First-principles data

YAl2Si2 [P-3m1] by DFT-PBE => N(E) within ~0.2 eV of E_F 0.326 states/eV per atom
TiNbCo6 [P4/mmm], under biaxial strain of +1.5% in the (001) plane by WC => N(E) within ~0.2 eV of E_F 1.145 states/eV per atom
AgCuCo [I4mm], under 3 GPa pressure by vdW-DF => N(E) within ~0.2 eV of E_F 1.006 states/eV per atom, average electron speed at the Fermi level 2.897 10⁵ m/s, spin polarisation in the vicinity of the Fermi level -71.62 %, largest local spin magnetic moment μ_spin 1.684 μ_B
WVS2Te2, nanosheet, -1.5% in-plane biaxial strain by DFT-r2SCAN => N(E) within ~0.2 eV of E_F 0.330 states/eV per atom, spin polarisation in the vicinity of the Fermi level -38.60 %, largest local spin magnetic moment μ_spin 0.800 μ_B
Ag6InSn [Pmm2] by r²SCAN+D3(BJ)+SOC => N(E) within ~0.2 eV of E_F 0.294 states/eV per atom
SnTiN2 [R-3m], at 10 GPa by DFT-PBEsol => N(E) within ~0.2 eV of E_F 0.173 states/eV per atom, average electron speed at the Fermi level 2.766 10⁵ m/s
GeGa2S4 [I-4m2] by DFT-PBE => N(E) within ~0.2 eV of E_F 0.218 states/eV per atom
AuAlN2 [R3m] by DFT-PBE => N(E) within ~0.2 eV of E_F 0.607 states/eV per atom, average electron speed at the Fermi level 2.804 10⁵ m/s
KLaRu2O6 [P4/mmm], under biaxial strain of -3% in the (100) plane, other dimensions fixed by DFT-PBEsol => N(E) within ~0.2 eV of E_F 0.544 states/eV per atom, E_strain 37.01 meV/atom, average in-plane normal stress (+ tensile, − compressive) -17.87 GPa
RhAuGe2 [Pmn21] by DFT-PBEsol => N(E) within ~0.2 eV of E_F 0.287 states/eV per atom
Ge2Si [I4/mmm] by PW91 => N(E) within ~0.2 eV of E_F 0.446 states/eV per atom, average electron speed at the Fermi level 10.94 10⁵ m/s, energy per atom referenced to the Pm structure 413.4 meV/atom
PtAu [R-3m] by DFT-PBE => N(E) within ~0.2 eV of E_F 0.602 states/eV per atom, average electron speed at the Fermi level 6.205 10⁵ m/s
ZrTi3N4 [Pm-3m] by DFT-PBEsol => N(E) within ~0.2 eV of E_F 0.411 states/eV per atom
TaGe [F-43m] by DFT-PBEsol => N(E) within ~0.2 eV of E_F 0.841 states/eV per atom, average electron speed at the Fermi level 3.758 10⁵ m/s
Pt2Si [P63/mmc], under 16 GPa pressure by DFT-PBE => N(E) within ~0.2 eV of E_F 0.471 states/eV per atom
TiMoSe4 [P-6m2], uniaxially strained by -1% along [0001] by PBE+rVV10L (remark: doubtful) => N(E) within ~0.2 eV of E_F 0.240 states/eV per atom
Na6ZnGe2 [C2/m], lattice parameters set to Na6ZnSn2 values by optB88-vdW => N(E) within ~0.2 eV of E_F 0.093 states/eV per atom
Co3PtSi4 [R3] by DFT-PBEsol => N(E) within ~0.2 eV of E_F 0.426 states/eV per atom
NbWSSe3 [P3m1] by DFT (LDA) => N(E) within ~0.2 eV of E_F 0.459 states/eV per atom
CaIr2As2 [I4/mmm] by DFT (LDA) => N(E) within ~0.2 eV of E_F 0.414 states/eV per atom
MoWN2 [P4/mmm], lattice parameters set to ZrWN2 values by DFT-r2SCAN => N(E) within ~0.2 eV of E_F 0.757 states/eV per atom, average electron speed at the Fermi level 5.042 10⁵ m/s
tetragonal SrRuO3 [I4/mcm], under biaxial strain of -1% in the (001) plane by DFT-PBE => N(E) within ~0.2 eV of E_F 0.427 states/eV per atom, spin polarisation in the vicinity of the Fermi level -33.33 %, largest local spin magnetic moment μ_spin 1.324 μ_B, E_strain 2.230 meV/atom, average in-plane normal stress (+ tensile, − compressive) -2.892 GPa; vs measured: unstrained SrRuO3 (perovskite, Pnma): ordered moment 1.4 μB (for Ru, neutron diffraction)
AgCu3Ni2Sn2 [Amm2], +1.5% biaxial strain in the (010) plane by optB86b-vdW => N(E) within ~0.2 eV of E_F 0.464 states/eV per atom
C15 ZrFe2 [Fd-3m] by DFT-r2SCAN => N(E) within ~0.2 eV of E_F 0.554 states/eV per atom, spin polarisation in the vicinity of the Fermi level 5.17 %, largest local spin magnetic moment μ_spin 2.419 μ_B; vs measured: ordered moment 1.56 μB (MgCu2 type, for Fe)
TaTiC2 [P4/mmm], under 15 GPa pressure by DFT-r2SCAN => N(E) within ~0.2 eV of E_F 0.263 states/eV per atom, average electron speed at the Fermi level 7.723 10⁵ m/s
ferrite (Fe) by DFT (LDA) => N(E) within ~0.2 eV of E_F 0.901 states/eV per atom, average electron speed at the Fermi level 4.228 10⁵ m/s, spin polarisation in the vicinity of the Fermi level 45.55 %, Hill-averaged shear modulus G_H 106.1 GPa, Young's modulus (Voigt–Reuss–Hill average) 278.0 GPa, elastic tensor component C11 346.9 GPa; vs measured: shear modulus 82 GPa (α bcc), Young's modulus 207 GPa (ingot iron), C11 237 GPa (bcc, 250 K)
WC-type TaC [P-6m2] by DFT-PBEsol => N(E) within ~0.2 eV of E_F 0.813 states/eV per atom, average electron speed at the Fermi level 3.740 10⁵ m/s, Hill-averaged shear modulus G_H 147.0 GPa, Young's modulus (Voigt–Reuss–Hill average) 380.9 GPa, E − E_rocksalt 426.0 meV/atom; vs measured: TaC (B1, Fm-3m): shear modulus 220 GPa (300 K); TaC (Fm-3m): Young's modulus 538 GPa (polycrystal, 298 K, C/Ta 0.994, adjusted to zero porosity)
Be3InPSb2 [P-6m2] by DFT-PBE => N(E) within ~0.2 eV of E_F 0.254 states/eV per atom
InPbO2 [P4/mmm] by DFT (LDA) => N(E) within ~0.2 eV of E_F 0.298 states/eV per atom, average electron speed at the Fermi level 5.095 10⁵ m/s
beta-MoGe2, under 3 GPa pressure by DFT-PBE => N(E) within ~0.2 eV of E_F 0.258 states/eV per atom, average electron speed at the Fermi level 3.945 10⁵ m/s
simple cubic Ge [Pm-3m] by vdW-DF-cx => N(E) within ~0.2 eV of E_F 0.476 states/eV per atom, average electron speed at the Fermi level 14.03 10⁵ m/s, Hill-averaged shear modulus G_H 22.79 GPa, Young's modulus (Voigt–Reuss–Hill average) 61.33 GPa, elastic tensor component C11 144.1 GPa, elastic tensor component C12 27.10 GPa; vs measured: Ge (Fd-3m): shear modulus 56.4 GPa (treated as isotropic solid), Young's modulus 133 GPa (single crystal, 298 K, whisker, along its axis)
SnSeTe, nanosheet by DFT (LDA) => N(E) within ~0.2 eV of E_F 0.387 states/eV per atom